First-principles data

r²SCAN+rVV10 gives Cd(NO3)(OH)·H2O (Pbca) a 4d orbital population per Cd atom (occupied states) of 9.9, an occupied Cd 4d band center relative to the valence band maximum of -5.83 eV, a 2p orbital population per N atom (occupied states) of 1.8, an occupied N 2p band center relative to the valence band maximum of -7.84 eV, a 1s orbital population per H atom (occupied states) of 0.3 and an occupied H 1s band center relative to the valence band maximum of -6.34 eV.
r²SCAN+U+rVV10 gives Rb3Tl3CuCl8 (C2/m) a 4p orbital population per Rb atom (occupied states) of 6.0, an occupied Rb 4p band center relative to the valence band maximum of -9.37 eV, a 6s orbital population per Tl atom (occupied states) of 1.9, an occupied Tl 6s band center relative to the valence band maximum of -3.13 eV, a 6p orbital population per Tl atom (occupied states) of 0.7 and a 3d orbital population per Cu atom (occupied states) of 9.3.
r2SCAN gives tetragonal In2Pt9W (P4/mmm, No. 123) a 5p orbital population per In atom (occupied states) of 2.1 and an occupied In 5p band center relative to the Fermi level of -4.88 eV.
r²SCAN+rVV10 gives orthorhombic Cs2PdSTe (Imm2, No. 44) a 5p orbital population per Cs atom (occupied states) of 6.0, an occupied Cs 5p band center relative to the valence band maximum of -8.95 eV, a 4d orbital population per Pd atom (occupied states) of 9.2, an occupied Pd 4d band center relative to the valence band maximum of -2.31 eV, a 5s orbital population per Te atom (occupied states) of 1.8 and an occupied Te 5s band center relative to the valence band maximum of -10.71 eV.
r²SCAN+rVV10 predicts that C12H34N2Nd2O26P4 (P-1) has a 2p orbital population per C atom (occupied states) of 2.7, an occupied C 2p band center relative to the valence band maximum of -4.86 eV, a 3p orbital population per P atom (occupied states) of 1.3, an occupied P 3p band center relative to the valence band maximum of -5.07 eV, a 2p orbital population per O atom (occupied states) of 4.9 and an occupied O 2p band center relative to the valence band maximum of -3.02 eV.
r²SCAN+rVV10 gives triclinic C20H20Cl2MnN4O2 (P-1, No. 2) a 2p orbital population per C atom (occupied states) of 2.6, an occupied C 2p band center relative to the valence band maximum of -6.09 eV, a 2p orbital population per O atom (occupied states) of 5.1, an occupied O 2p band center relative to the valence band maximum of -5.82 eV, a 3p orbital population per Cl atom (occupied states) of 5.7 and an occupied Cl 3p band center relative to the valence band maximum of -2.65 eV.
r2SCAN gives rhombohedral CClGd2 (R-3m, No. 166) a 5d orbital population per Gd atom (occupied states) of 2.0, an occupied Gd 5d band center relative to the Fermi level of -3.10 eV, a 4f orbital population per Gd atom (occupied states) of 7.0, an occupied Gd 4f band center relative to the Fermi level of -5.40 eV, a 2p orbital population per C atom (occupied states) of 3.3 and an occupied C 2p band center relative to the Fermi level of -2.31 eV.
r²SCAN+rVV10 predicts that triclinic Cs4In2S5 (P-1, No. 2) has a 5p orbital population per Cs atom (occupied states) of 5.9, an occupied Cs 5p band center relative to the valence band maximum of -7.74 eV, a 5s orbital population per In atom (occupied states) of 0.9, an occupied In 5s band center relative to the valence band maximum of -5.73 eV, a 5p orbital population per In atom (occupied states) of 1.6 and a 3p orbital population per S atom (occupied states) of 5.0.
r2SCAN gives cubic CCo6Mo6 (Fd-3m, No. 227) a 4d orbital population per Mo atom (occupied states) of 5.2, an occupied Mo 4d band center relative to the Fermi level of -2.84 eV, a 3d orbital population per Co atom (occupied states) of 7.7, an occupied Co 3d band center relative to the Fermi level of -2.83 eV, a 2p orbital population per C atom (occupied states) of 3.2 and an occupied C 2p band center relative to the Fermi level of -5.01 eV.
r2SCAN gives KSbF5 (Cm) a 3p orbital population per K atom (occupied states) of 6.0, an occupied K 3p band center relative to the valence band maximum of -10.89 eV, a 5s orbital population per Sb atom (occupied states) of 1.1, an occupied Sb 5s band center relative to the valence band maximum of -6.22 eV, a 5p orbital population per Sb atom (occupied states) of 1.0 and an occupied Sb 5p band center relative to the valence band maximum of -4.39 eV.
r²SCAN+rVV10 predicts that C6H16I2N2Pt (C2/c) has a 2p orbital population per N atom (occupied states) of 3.1, an occupied N 2p band center relative to the valence band maximum of -5.82 eV, a 1s orbital population per H atom (occupied states) of 0.7, an occupied H 1s band center relative to the valence band maximum of -5.64 eV, a 5d orbital population per Pt atom (occupied states) of 8.8 and an occupied Pt 5d band center relative to the valence band maximum of -1.55 eV.
r2SCAN predicts that tetragonal CuIn2Nb (P4/mmm, No. 123) has a 4d orbital population per Nb atom (occupied states) of 4.7, an occupied Nb 4d band center relative to the Fermi level of -2.16 eV, a 3d orbital population per Cu atom (occupied states) of 9.7, an occupied Cu 3d band center relative to the Fermi level of -3.14 eV, a 5s orbital population per In atom (occupied states) of 1.0 and an occupied In 5s band center relative to the Fermi level of -6.66 eV.
r²SCAN+rVV10 gives monoclinic N2O6Pd (P21/c, No. 14) a 4d orbital population per Pd atom (occupied states) of 8.6, an occupied Pd 4d band center relative to the valence band maximum of -1.75 eV, a 2p orbital population per N atom (occupied states) of 1.8, an occupied N 2p band center relative to the valence band maximum of -9.02 eV, a 2p orbital population per O atom (occupied states) of 4.4 and an occupied O 2p band center relative to the valence band maximum of -4.67 eV.
r²SCAN+U gives Tl2NiAsF6 (P-1) a 6s orbital population per Tl atom (occupied states) of 1.8, an occupied Tl 6s band center relative to the valence band maximum of -3.49 eV, a 6p orbital population per Tl atom (occupied states) of 0.5, an occupied Tl 6p band center relative to the valence band maximum of -4.26 eV, a 3d orbital population per Ni atom (occupied states) of 8.1 and an occupied Ni 3d band center relative to the valence band maximum of -3.32 eV.
r²SCAN+rVV10 predicts that trigonal Br6CsSnY (P312, No. 149) has a 4p orbital population per Br atom (occupied states) of 5.4 and an occupied Br 4p band center relative to the valence band maximum of -2.12 eV.
r²SCAN+rVV10 gives orthorhombic C4H6BF4LiO2 (P212121, No. 19) a 2p orbital population per O atom (occupied states) of 4.6, an occupied O 2p band center relative to the valence band maximum of -2.99 eV, a 2p orbital population per F atom (occupied states) of 5.6 and an occupied F 2p band center relative to the valence band maximum of -3.94 eV.
r²SCAN+rVV10 predicts that monoclinic C6H24Br2N4O2 (P21/c, No. 14) has a 2p orbital population per N atom (occupied states) of 3.8, an occupied N 2p band center relative to the valence band maximum of -6.08 eV, a 4p orbital population per Br atom (occupied states) of 5.7 and an occupied Br 4p band center relative to the valence band maximum of -0.81 eV.
r²SCAN+U predicts that NdFeO3 (Pnma) has a 5d orbital population per Nd atom (occupied states) of 1.2, an occupied Nd 5d band center relative to the valence band maximum of -3.01 eV, a 3d orbital population per Fe atom (occupied states) of 5.7, an occupied Fe 3d band center relative to the valence band maximum of -5.46 eV, a 2p orbital population per O atom (occupied states) of 5.0 and an occupied O 2p band center relative to the valence band maximum of -2.47 eV.
r²SCAN+rVV10 predicts that monoclinic Ag2Br6MgRb2 (C2/m, No. 12) has a 4p orbital population per Rb atom (occupied states) of 6.0, an occupied Rb 4p band center relative to the valence band maximum of -9.85 eV, a 4d orbital population per Ag atom (occupied states) of 9.9, an occupied Ag 4d band center relative to the valence band maximum of -2.53 eV, a 4p orbital population per Br atom (occupied states) of 5.7 and an occupied Br 4p band center relative to the valence band maximum of -1.91 eV.
r²SCAN+rVV10 predicts that orthorhombic GaSnSr2Te5 (Cmc21, No. 36) has a 5s orbital population per Te atom (occupied states) of 1.8, an occupied Te 5s band center relative to the Fermi level of -10.87 eV, a 5p orbital population per Te atom (occupied states) of 4.7 and an occupied Te 5p band center relative to the Fermi level of -2.22 eV.
r²SCAN+rVV10 gives Ba3Sn2Sb4 (C2/c) a 5p orbital population per Ba atom (occupied states) of 6.0, an occupied Ba 5p band center relative to the valence band maximum of -13.56 eV, a 5s orbital population per Sn atom (occupied states) of 1.4, an occupied Sn 5s band center relative to the valence band maximum of -7.70 eV, a 5p orbital population per Sn atom (occupied states) of 2.5 and a 5s orbital population per Sb atom (occupied states) of 1.7.
r²SCAN+rVV10 gives monoclinic C19H13ClO2 (P21, No. 4) a 3p orbital population per Cl atom (occupied states) of 5.1 and an occupied Cl 3p band center relative to the valence band maximum of -3.22 eV.
r2SCAN predicts that orthorhombic Co3Ir (Pnma, No. 62) has a 3d orbital population per Co atom (occupied states) of 7.7, an occupied Co 3d band center relative to the Fermi level of -2.84 eV, a 5d orbital population per Ir atom (occupied states) of 8.0 and an occupied Ir 5d band center relative to the Fermi level of -3.85 eV.
r2SCAN predicts that ZrRh3Ge2 (P63/mmc) has a 4d orbital population per Zr atom (occupied states) of 2.8, an occupied Zr 4d band center relative to the Fermi level of -2.92 eV, a 4d orbital population per Rh atom (occupied states) of 8.3, an occupied Rh 4d band center relative to the Fermi level of -3.18 eV, a 4s orbital population per Ge atom (occupied states) of 1.3 and an occupied Ge 4s band center relative to the Fermi level of -9.81 eV.